First-principles data

Formula; Symmetry; System; Method; Workfunction [eV]; experimental value
rutile MoO2(001) surface; -; 4.0 Å thick film; DFT (r2SCAN); 3.21; MoO2 (P21/c): work function = 5.9 eV (photoemission spectroscopy)
α-WP2(100) surface; -; 7.4 Å thick film; PW91; 4.60; -
VOCl; Pmmn; sheet, 1 layer; rev-vdW-DF2; 5.37; -
zirconium titanium cobalt silicide ZrTiCoSi2; #119; (100) surface, 7.5 Å thick film; DFT-PBEsol; 4.14; -
NbWS2Te2; -; sheet; DFT (r2SCAN); 5.70; -
hcp Pb; P63/mmc; (10-10) surface, 17.9 Å film; DFT-PBEsol; 3.79; Pb (Fm-3m): work function = 4.05 eV (photoelectric)
hexagonal MoP(11-20) surface; -; 11.2 Å thick film; DFT-PBEsol; 4.63; -
Ti2C; R-3m; (11-20) surface, 4.6 Å film; DFT-PBEsol; 3.31; -
ordered In0.8Al0.2P(100) surface; #82; 4.6 Å thick film; PBE+D3(BJ); 4.33; -
W2MoGe2Si4(010) surface; #44; 19.6 Å thick film; DFT (r2SCAN); 4.93; -
C54-TiSi2(100) surface; -; 3.6 Å thick film; DFT (LDA); 4.17; TiSi2 (Fddd): work function = 4 eV
ilmenite NiTiO3(0001) surface; -; 13.6 Å thick film; DFT (LDA); 7.01; -